First-principles data

According to HSE06+D3(BJ), berndtite (SnS₂) (P3̄m1, trigonal) (at 4.5 gigapascals) has a theoretical VBM–CBM gap of 1.93 eV. Measurements on SnS2 (2H, P-3m1) at ambient pressure find a band gap of 2.2 eV (indirect).
According to DFT-HSE06, Y2Ir2Cu (Immm) (-3% uniaxial strain along [010]) has a theoretical VBM–CBM gap of 0.00 eV.
At the v2-sregTM level, CsAgMgTe₂ (I4̄m2, tetragonal) (under uniaxial strain of +1.5% in the [100] direction) shows a theoretical VBM–CBM gap of 1.88 eV.
At the AM05 level, Cd₃HgSb₄As₄ (R3m, rhombohedral) (+4.5% equibiaxial strain in (0001)) shows a theoretical VBM–CBM gap of 0.00 eV.
According to DFT-PBEsol, Sc₂RuIr (Fm3̄m, cubic) (lattice parameters set to Sc₂RuCo values) has a theoretical VBM–CBM gap of 0.00 eV.
According to DFT (LDA), Pd4ZnCuAl2 (Cmmm) has a theoretical VBM–CBM gap of 0.00 eV.
According to DFT-r2SCAN, wurtzite CdSe (+2% equibiaxial strain in (101̄0)) has a theoretical VBM–CBM gap of 0.94 eV. Experimentally, unstrained CdSe (P63mc) has a band gap of 1.74 eV (300 K).
According to DFT-PBEsol, MnNiCu₂ (I4/mmm, tetragonal) has a theoretical VBM–CBM gap of 0.00 eV.
At the r²SCAN0 level, BiSbGeO₅ (Cm, monoclinic) shows a theoretical VBM–CBM gap of 4.76 eV.
According to HSE03, Al₅AsSb₄ (R3m, rhombohedral) (-2.4% equibiaxial strain in (0001), other strain components zero) has a theoretical VBM–CBM gap of 1.06 eV.
According to SCAN, BeZnSeTe (Pmm2, orthorhombic) (under uniaxial strain of +2.4% in the [001] direction) has a theoretical VBM–CBM gap of 1.81 eV.
At the DFT (LDA) level, CsCuCdS₂ (Cmme, orthorhombic) shows a theoretical VBM–CBM gap of 2.15 eV.
According to MS-PBEl, AlCoCuNi (Pmmm, orthorhombic) has a theoretical VBM–CBM gap of 0.00 eV.
At the DFT-HSE06 level, ZrZnSi (P-6m2) shows a theoretical VBM–CBM gap of 0.00 eV.
According to DFT-PBEsol, CsInS₂ (I4̄m2, tetragonal) has a theoretical VBM–CBM gap of 1.66 eV.
At the r²SCAN0 level, GaAl₂NP₂ (Imm2, orthorhombic) (at 4.5 gigapascals) shows a theoretical VBM–CBM gap of 2.23 eV.